Calculated properties

According to r2SCAN, Pt_Ga in gallium phosphide (GaP) (most stable configuration of each charge state) (remark: the spin is unsure; not checked against measurements) has a min eig(P_ij), elastic dipole tensor, q = +1, E_F − E_VBM = 0 (positive for expansion) of -4.2 eV, an intermediate principal value of the elastic dipole tensor (positive = expansive) for charge state +1, Fermi level at the VBM of -4.2 eV and a largest principal elastic dipole component, q = +1, Fermi level referenced to and set at the VBM (positive sign for lattice dilation) of 5.9 eV.
At the HSE06 level, Pt on In's site in zinc-blende InP (F-43m) (in its lowest form at each charge) (remark: the spin is unsure) shows a min eig(P_ij), elastic dipole tensor, q = +1, E_F − E_VBM = 0 (positive for expansion) of -8.7 eV, an intermediate principal value of the elastic dipole tensor (positive = expansive) for charge state +1, Fermi level at the VBM of -3.9 eV and a largest principal elastic dipole component, q = +1, Fermi level referenced to and set at the VBM (positive sign for lattice dilation) of -3.9 eV.
According to HSE06, the (Ag_Zn–Cl_S) defect complex in zinc-blende ZnS (most stable configuration of each charge state) (remark: not checked against measurements) has a lowest principal value of the force dipole tensor at defect charge q = 0 (positive when it dilates the crystal) of 5.0 eV, a P_2 (q = 0), elastic dipole tensor eigenvalue with P_1 ≤ P_2 ≤ P_3 (positive for expansion) of 6.5 eV and a largest principal value of the elastic dipole tensor in charge state 0 (positive for lattice expansion) of 6.5 eV.
At the DD-r²SCAN level, Pd_Sn in cassiterite (tin dioxide) (most stable configuration of each charge state) (remark: the supercell may bias an open shell's anisotropy; not checked against measurements) shows a min eig(P_ij), elastic dipole tensor, q = -1, E_F − E_VBM = 0 (positive for expansion) of -2.1 eV, an intermediate principal value of the elastic dipole tensor (positive = expansive) for charge state -1, Fermi level at the VBM of -1.2 eV and a largest principal elastic dipole component, q = -1, Fermi level referenced to and set at the VBM (positive sign for lattice dilation) of 5.2 eV.
According to r2SCAN, He_i in α-titanium (minimum-energy geometry along the jump path) (remark: a rival form or path lies close; the same calculation in PBEsol missed its lab check) has a lowest eigenvalue of the elastic dipole tensor (positive for lattice expansion) of 4.4 eV, a median of the three elastic dipole tensor eigenvalues (positive when the crystal tends to expand) of 4.4 eV and an elastic dipole tensor, max. principal value (> 0 for expansion) of 6.3 eV.
According to HSE06, the (La_Hf–Cu_i) defect complex in monoclinic hafnium oxide (most stable configuration of each charge state) (remark: not checked against measurements) has a min eig(P_ij), elastic dipole tensor, q = +2, E_F − E_VBM = 0 (positive for expansion) of 26.3 eV, an intermediate principal value of the elastic dipole tensor (positive = expansive) for charge state +2, Fermi level at the VBM of 31.0 eV and a largest principal elastic dipole component, q = +2, Fermi level referenced to and set at the VBM (positive sign for lattice dilation) of 32.1 eV.
According to r2SCAN, the (Zn_Y–V_Y) defect complex in C-type yttrium oxide (minimum-energy geometry along the jump path) (remark: the pair may not be bound; a rival form or path lies close; not checked against measurements) has a min eig(P_ij), elastic dipole tensor, q = -4, E_F − E_VBM = 0 (positive for expansion) of 6.5 eV, an intermediate principal value of the elastic dipole tensor (positive = expansive) for charge state -4, Fermi level at the VBM of 10.4 eV and a largest principal elastic dipole component, q = -4, Fermi level referenced to and set at the VBM (positive sign for lattice dilation) of 18.2 eV.
At the HSEsol level, the (B_Si–F_O) defect complex in hafnium silicate (HfSiO4) (I4_1/amd) (most stable configuration of each charge state) (remark: the supercell may bias an open shell's anisotropy; not checked against measurements) shows a min eig(P_ij), elastic dipole tensor, q = +1, E_F − E_VBM = 0 (positive for expansion) of -7.5 eV, an intermediate principal value of the elastic dipole tensor (positive = expansive) for charge state +1, Fermi level at the VBM of -7.2 eV and a largest principal elastic dipole component, q = +1, Fermi level referenced to and set at the VBM (positive sign for lattice dilation) of 2.3 eV.
According to DD-r²SCAN, the (C_Al–Y_Al) defect complex in sapphire (alumina) (most stable configuration of each charge state) (remark: not checked against measurements) has a min eig(P_ij), elastic dipole tensor, q = +1, E_F − E_VBM = 0 (positive for expansion) of 16.8 eV, an intermediate principal value of the elastic dipole tensor (positive = expansive) for charge state +1, Fermi level at the VBM of 23.8 eV and a largest principal elastic dipole component, q = +1, Fermi level referenced to and set at the VBM (positive sign for lattice dilation) of 35.9 eV.
According to DD-r²SCAN, C on B's site next to O on N's site in BN (F-43m) (in its lowest form at each charge) (remark: not checked against measurements) has a lowest principal value of the force dipole tensor at defect charge q = 0 (positive when it dilates the crystal) of -6.1 eV, a P_2 (q = 0), elastic dipole tensor eigenvalue with P_1 ≤ P_2 ≤ P_3 (positive for expansion) of -6.1 eV and a largest principal value of the elastic dipole tensor in charge state 0 (positive for lattice expansion) of 24.5 eV.
According to DD-r²SCAN, the (In_Ga–O_i) defect complex in β-gallium oxide (most stable configuration of each charge state) (remark: the pair may not be bound; the supercell may bias an open shell's anisotropy; not checked against measurements) has a min eig(P_ij), elastic dipole tensor, q = +1, E_F − E_VBM = 0 (positive for expansion) of 17.6 eV, an intermediate principal value of the elastic dipole tensor (positive = expansive) for charge state +1, Fermi level at the VBM of 21.7 eV and a largest principal elastic dipole component, q = +1, Fermi level referenced to and set at the VBM (positive sign for lattice dilation) of 21.9 eV.
According to HSE06, the (Ge_Al–Zn_Al) defect complex in aluminum nitride (AlN) (most stable configuration of each charge state) (remark: the pair may not be bound; not checked against measurements) has a min eig(P_ij), elastic dipole tensor, q = -2, E_F − E_VBM = 0 (positive for expansion) of 13.2 eV, an intermediate principal value of the elastic dipole tensor (positive = expansive) for charge state -2, Fermi level at the VBM of 20.6 eV and a largest principal elastic dipole component, q = -2, Fermi level referenced to and set at the VBM (positive sign for lattice dilation) of 21.5 eV.
According to DD-r²SCAN, S on As's site next to a vacancy of In in CuAu-I ordered InGaAs2 (P-4m2) (an ordered alloy, in its lowest form at each charge) (remark: not checked against measurements) has a min eig(P_ij), elastic dipole tensor, q = -1, E_F − E_VBM = 0 (positive for expansion) of -18.6 eV, an intermediate principal value of the elastic dipole tensor (positive = expansive) for charge state -1, Fermi level at the VBM of -10.2 eV and a largest principal elastic dipole component, q = -1, Fermi level referenced to and set at the VBM (positive sign for lattice dilation) of -5.1 eV.
At the r2SCAN level, the (B_Mg–Ga_Mg) defect complex in magnesium oxide (MgO) (most stable configuration of each charge state) (remark: not checked against measurements) shows a lowest principal value of the force dipole tensor at defect charge q = 0 (positive when it dilates the crystal) of 3.2 eV, a P_2 (q = 0), elastic dipole tensor eigenvalue with P_1 ≤ P_2 ≤ P_3 (positive for expansion) of 18.0 eV and a largest principal value of the elastic dipole tensor in charge state 0 (positive for lattice expansion) of 21.8 eV.
According to r2SCAN, the (C_As–V_B) defect complex in zinc-blende boron arsenide (most stable configuration of each charge state) (remark: not checked against measurements) has a min eig(P_ij), elastic dipole tensor, q = -2, E_F − E_VBM = 0 (positive for expansion) of -20.0 eV, an intermediate principal value of the elastic dipole tensor (positive = expansive) for charge state -2, Fermi level at the VBM of -9.9 eV and a largest principal elastic dipole component, q = -2, Fermi level referenced to and set at the VBM (positive sign for lattice dilation) of -3.2 eV.
According to DD-r²SCAN, the (Ag_Si–H_i) defect complex in silicon (Si) (most stable configuration of each charge state) has a min eig(P_ij), elastic dipole tensor, q = +1, E_F − E_VBM = 0 (positive for expansion) of -2.5 eV, an intermediate principal value of the elastic dipole tensor (positive = expansive) for charge state +1, Fermi level at the VBM of 5.4 eV and a largest principal elastic dipole component, q = +1, Fermi level referenced to and set at the VBM (positive sign for lattice dilation) of 14.4 eV.
According to DD-r²SCAN, the (B_Ga–Ga_i) defect complex in gallium nitride (GaN) (most stable configuration of each charge state) (remark: not checked against measurements) has a lowest principal value of the force dipole tensor at defect charge q = 0 (positive when it dilates the crystal) of 16.8 eV, a P_2 (q = 0), elastic dipole tensor eigenvalue with P_1 ≤ P_2 ≤ P_3 (positive for expansion) of 19.5 eV and a largest principal value of the elastic dipole tensor in charge state 0 (positive for lattice expansion) of 24.3 eV.
According to r2SCAN, B on Si's site next to C on N's site in Si2N2O (Cmc21) (in its lowest form at each charge) (remark: the pair may not be bound; not checked against measurements) has a min eig(P_ij), elastic dipole tensor, q = -2, E_F − E_VBM = 0 (positive for expansion) of -0.3 eV, an intermediate principal value of the elastic dipole tensor (positive = expansive) for charge state -2, Fermi level at the VBM of 3.9 eV and a largest principal elastic dipole component, q = -2, Fermi level referenced to and set at the VBM (positive sign for lattice dilation) of 4.9 eV.
According to HSE06, C on O's site next to Zr on Si's site in alpha-quartz SiO2 (P3221) (in its lowest form at each charge) (remark: depends on the cell's size; not checked against measurements) has a min eig(P_ij), elastic dipole tensor, q = +2, E_F − E_VBM = 0 (positive for expansion) of -17.6 eV, an intermediate principal value of the elastic dipole tensor (positive = expansive) for charge state +2, Fermi level at the VBM of 2.6 eV and a largest principal elastic dipole component, q = +2, Fermi level referenced to and set at the VBM (positive sign for lattice dilation) of 16.2 eV.
At the DD-r²SCAN level, the (Mg_Hf–Sc_Hf) defect complex in HZO (HfZrO4) (Pc) (alloy with ordered site occupancies, energetically preferred defect structure taken separately for each charge) (remark: not checked against measurements) shows a min eig(P_ij), elastic dipole tensor, q = -1, E_F − E_VBM = 0 (positive for expansion) of -4.2 eV, an intermediate principal value of the elastic dipole tensor (positive = expansive) for charge state -1, Fermi level at the VBM of 6.9 eV and a largest principal elastic dipole component, q = -1, Fermi level referenced to and set at the VBM (positive sign for lattice dilation) of 11.1 eV.
At the PBEsol level, Sb_i in rutile germanium dioxide (minimum-energy geometry along the jump path) (remark: a rival form or path lies close; not checked against measurements) shows a min eig(P_ij), elastic dipole tensor, q = +3, E_F − E_VBM = 0 (positive for expansion) of 39.3 eV, an intermediate principal value of the elastic dipole tensor (positive = expansive) for charge state +3, Fermi level at the VBM of 48.1 eV and a largest principal elastic dipole component, q = +3, Fermi level referenced to and set at the VBM (positive sign for lattice dilation) of 52.3 eV.
At the r2SCAN level, B on Si's site next to Ge on Si's site in beta-Si3N4 (P63/m) (in its lowest form at each charge) (remark: the supercell may bias an open shell's anisotropy; not checked against measurements) shows a lowest principal value of the force dipole tensor at defect charge q = 0 (positive when it dilates the crystal) of -8.8 eV, a P_2 (q = 0), elastic dipole tensor eigenvalue with P_1 ≤ P_2 ≤ P_3 (positive for expansion) of -3.3 eV and a largest principal value of the elastic dipole tensor in charge state 0 (positive for lattice expansion) of -1.3 eV.
According to DD-r²SCAN, the (Al_Zn–N_O) defect complex in zinc oxide (ZnO) (most stable configuration of each charge state) (remark: the pair may not be bound; not checked against measurements) has a min eig(P_ij), elastic dipole tensor, q = +1, E_F − E_VBM = 0 (positive for expansion) of -3.2 eV, an intermediate principal value of the elastic dipole tensor (positive = expansive) for charge state +1, Fermi level at the VBM of 1.1 eV and a largest principal elastic dipole component, q = +1, Fermi level referenced to and set at the VBM (positive sign for lattice dilation) of 1.5 eV.
According to r2SCAN, the (B_C–Mg_Si) defect complex in 4H-silicon carbide (most stable configuration of each charge state) (remark: the pair may not be bound; not checked against measurements) has a min eig(P_ij), elastic dipole tensor, q = -3, E_F − E_VBM = 0 (positive for expansion) of 17.0 eV, an intermediate principal value of the elastic dipole tensor (positive = expansive) for charge state -3, Fermi level at the VBM of 17.0 eV and a largest principal elastic dipole component, q = -3, Fermi level referenced to and set at the VBM (positive sign for lattice dilation) of 21.9 eV.
According to r2SCAN, Mg on In's site next to Mg on In's site in bixbyite In2O3 (Ia-3) (in its lowest form at each charge) (remark: the pair may not be bound; not checked against measurements) has a min eig(P_ij), elastic dipole tensor, q = -2, E_F − E_VBM = 0 (positive for expansion) of -8.2 eV, an intermediate principal value of the elastic dipole tensor (positive = expansive) for charge state -2, Fermi level at the VBM of -7.4 eV and a largest principal elastic dipole component, q = -2, Fermi level referenced to and set at the VBM (positive sign for lattice dilation) of -7.2 eV.
According to HSE06, Si on La's site next to Si on La's site in hexagonal La2O3 (P-3m1) (in its lowest form at each charge) (remark: not checked against measurements) has a lowest principal value of the force dipole tensor at defect charge q = 0 (positive when it dilates the crystal) of -14.9 eV, a P_2 (q = 0), elastic dipole tensor eigenvalue with P_1 ≤ P_2 ≤ P_3 (positive for expansion) of -11.2 eV and a largest principal value of the elastic dipole tensor in charge state 0 (positive for lattice expansion) of 2.4 eV.
According to r2SCAN, Ni_i in cuprite (cuprous oxide) (minimum-energy geometry along the jump path) (remark: a rival form or path lies close; the supercell may bias an open shell's anisotropy; a doubtful electronic state; not checked against measurements) has a min eig(P_ij), elastic dipole tensor, q = +1, E_F − E_VBM = 0 (positive for expansion) of 6.7 eV, an intermediate principal value of the elastic dipole tensor (positive = expansive) for charge state +1, Fermi level at the VBM of 6.9 eV and a largest principal elastic dipole component, q = +1, Fermi level referenced to and set at the VBM (positive sign for lattice dilation) of 7.3 eV.
At the DD-r²SCAN level, Bi on Ge's site next to C on Ge's site in diamond-cubic Ge (Fd-3m) (in its lowest form at each charge) shows a min eig(P_ij), elastic dipole tensor, q = +1, E_F − E_VBM = 0 (positive for expansion) of -4.5 eV, an intermediate principal value of the elastic dipole tensor (positive = expansive) for charge state +1, Fermi level at the VBM of -4.5 eV and a largest principal elastic dipole component, q = +1, Fermi level referenced to and set at the VBM (positive sign for lattice dilation) of -2.1 eV.
At the r2SCAN level, Ag_Ga in gallium arsenide (GaAs) (most stable configuration of each charge state) shows a min eig(P_ij), elastic dipole tensor, q = -1, E_F − E_VBM = 0 (positive for expansion) of -2.1 eV, an intermediate principal value of the elastic dipole tensor (positive = expansive) for charge state -1, Fermi level at the VBM of 4.8 eV and a largest principal elastic dipole component, q = -1, Fermi level referenced to and set at the VBM (positive sign for lattice dilation) of 4.8 eV.